First-principles data

Cu2SnTe3 in Imm2, +1% biaxial strain in the (010) plane / r2SCAN / DOS within ~0.2 eV of EF: 0.105 states/eV per atom / strain-induced change in total energy: 1.750 meV/atom / average in-plane normal stress (+ tensile, − compressive): 0.958 GPa
silver difluoride (AgF₂) in Immm, No. 71, (010)-plane biaxial strain: +1.5% / MS-B86bl / DOS within ~0.2 eV of EF: 0.462 states/eV per atom / Fermi velocity averaged over the Fermi surface: 2.467 10⁵ m/s
dizirconium silicide (Zr₂Si) in I4/mcm, No. 140, -1.2% strain applied along the [110] axis / HSE06 / DOS within ~0.2 eV of EF: 0.281 states/eV per atom
Fe₂CoMn₃ intermetallic in P2/m, No. 10 / LDA (remark: not the ground state; doubtful) / DOS within ~0.2 eV of EF: 1.405 states/eV per atom
D019 GaFe₃ in P6₃/mmc, No. 194, ↑↑ spin arrangement / WC / DOS within ~0.2 eV of EF: 0.827 states/eV per atom / near-EF spin polarization: 18.09 % / largest local magnetic moment (spin contribution): 2.107 μB [lab value: GaFe3 (Fm-3m): ordered moment = 1.5 μB (for Fe, 298 K, site A)]
vanadium telluride (V₃Te₄) in C2/m, No. 12 / r2SCAN / DOS within ~0.2 eV of EF: 0.548 states/eV per atom / near-EF spin polarization: 15.11 % / largest local magnetic moment (spin contribution): 2.216 μB
Au₂NiSn intermetallic in P4/nmm, No. 129 / HSE06 (remark: doubtful: it relaxed to a cell whose proportions differ from the given one's by over 8%) / DOS within ~0.2 eV of EF: 0.305 states/eV per atom / C11: 155.4 GPa / C12: 111.5 GPa / C13: 142.4 GPa / C33: 120.9 GPa / C44: 4.10 GPa
BaCdPt intermetallic in P4/nmm, No. 129, (001)-plane biaxial strain: -1.2% / r2SCAN / DOS within ~0.2 eV of EF: 0.289 states/eV per atom / strain-induced change in total energy: 1.415 meV/atom / average in-plane normal stress (+ tensile, − compressive): -0.655 GPa
MnFe5In4 in P4/mmm / r2SCAN / DOS within ~0.2 eV of EF: 0.852 states/eV per atom / near-EF spin polarization: -33.18 % / largest local magnetic moment (spin contribution): 2.558 μB
VAl₄ intermetallic in Im3̄m, No. 229 / PBEsol (remark: doubtful) / DOS within ~0.2 eV of EF: 0.973 states/eV per atom
hafnium zirconium vanadium nitride (Hf₂ZrVN₄) in Pmmm, No. 47 / PBEsol (remark: doubtful: the run may have ended in a false, metastable or unconverged electronic or spin state) / DOS within ~0.2 eV of EF: 0.490 states/eV per atom / Voigt–Reuss–Hill shear modulus: 160.6 GPa / Young's modulus (Voigt–Reuss–Hill average): 404.6 GPa / largest local magnetic moment (spin contribution): 0.000 μB
RhAgNiAl₅ intermetallic in P3m1, No. 156, at 2 GPa / HSE06 / DOS within ~0.2 eV of EF: 0.174 states/eV per atom
Cr₅Ir intermetallic in P4/mmm, No. 123, -3% biaxial strain in (100), no Poisson relaxation / PBEsol / DOS within ~0.2 eV of EF: 0.975 states/eV per atom / largest local magnetic moment (spin contribution): 0.001 μB / strain-induced change in total energy: 49.37 meV/atom / average in-plane normal stress (+ tensile, − compressive): -23.95 GPa
SrCd5Bi4 in P-3m1, +1% uniaxial strain along [11-20], other dimensions held / r2SCAN / DOS within ~0.2 eV of EF: 0.236 states/eV per atom / strain-induced change in total energy: 0.358 meV/atom / σ_uniaxial (tensile > 0): 0.572 GPa
CrAu₃ intermetallic in Pm3̄m, No. 221, (001)-plane biaxial strain: +2% / PBEsol / DOS within ~0.2 eV of EF: 0.460 states/eV per atom / Fermi velocity averaged over the Fermi surface: 5.042 10⁵ m/s / near-EF spin polarization: 2.72 % / largest local magnetic moment (spin contribution): 3.686 μB / E_MCA (positive: easy axis, negative: easy plane): -0.080 meV/atom / uniaxial magnetocrystalline anisotropy constant Ku (positive for easy axis): -0.774 MJ/m³
Sr₂Zn₄Ga₃Sn intermetallic in P4̄m2, No. 115, (110)-plane biaxial strain: +2.4% / r2SCAN / DOS within ~0.2 eV of EF: 0.343 states/eV per atom / strain-induced change in total energy: 7.433 meV/atom / average in-plane normal stress (+ tensile, − compressive): 2.346 GPa
MoRu₈ intermetallic in I4/mmm, No. 139 / r2SCAN / DOS within ~0.2 eV of EF: 1.099 states/eV per atom
ZrPt3Ge4 in Pm, on the lattice of ZrNi3Ge4 / vdW-DF2 / DOS within ~0.2 eV of EF: 0.387 states/eV per atom
BiVO3 in R3c, on the lattice of BiNiO3 / PBEsol / DOS within ~0.2 eV of EF: 0.619 states/eV per atom / near-EF spin polarization: 92.10 % / largest local magnetic moment (spin contribution): 1.712 μB
NpAsTe in P4/nmm, No. 129 / r2SCAN / DOS within ~0.2 eV of EF: 1.358 states/eV per atom / near-EF spin polarization: 88.45 % / largest local magnetic moment (spin contribution): 3.600 μB
Ag3Al5 in Cm, +2% biaxial strain in the (001) plane / optPBE-vdW / DOS within ~0.2 eV of EF: 0.297 states/eV per atom
SnNbS₂Se₂ in C2/m, No. 12 / HSE06+D3(BJ) / DOS within ~0.2 eV of EF: 0.319 states/eV per atom / Voigt–Reuss–Hill shear modulus: 29.55 GPa / Young's modulus (Voigt–Reuss–Hill average): 72.77 GPa / isotropic Poisson ratio (VRH): 0.231
L12 AlPt₃, (110)-plane biaxial strain: +0.8% / r2SCAN / DOS within ~0.2 eV of EF: 0.661 states/eV per atom / Fermi velocity averaged over the Fermi surface: 3.972 10⁵ m/s / strain-induced change in total energy: 2.538 meV/atom / average in-plane normal stress (+ tensile, − compressive): 3.320 GPa
zirconium nickel silicide (Zr₂NiSi₂) in Immm, No. 71 / vdW-DF / DOS within ~0.2 eV of EF: 0.726 states/eV per atom
cesium iridium fluoride (CsIrF₆) in R3̄m, No. 166, -0.75% strain applied along the [0001] axis / vdW-DF-C09 (remark: doubtful: the average over energy may be far from the value at the Fermi level itself, and can even change the other way) / DOS within ~0.2 eV of EF: 0.964 states/eV per atom
Sc₃As₂Se in P3̄m1, No. 164 / HSE06 / DOS within ~0.2 eV of EF: 0.229 states/eV per atom
zirconium nickel selenide (Zr₆NiSe₂) in P6̄2m, No. 189 / r2SCAN / DOS within ~0.2 eV of EF: 0.556 states/eV per atom
barium yttrium zirconium oxide (Ba₂YZrO₆) in C2/m, No. 12 / r2SCAN / DOS within ~0.2 eV of EF: 1.022 states/eV per atom
RePd5 in Cmmm / PBEsol / DOS within ~0.2 eV of EF: 0.915 states/eV per atom
VPt₃ intermetallic in P6₃/mmc, No. 194, ISPIN = 1 / WC / DOS within ~0.2 eV of EF: 1.190 states/eV per atom
niobium tungsten oxide (Nb₃WO₆) in R3, No. 146 / mBEEF / DOS within ~0.2 eV of EF: 0.668 states/eV per atom
ScV2Ga4 in I4/mmm / vdW-DF-cx / DOS within ~0.2 eV of EF: 0.523 states/eV per atom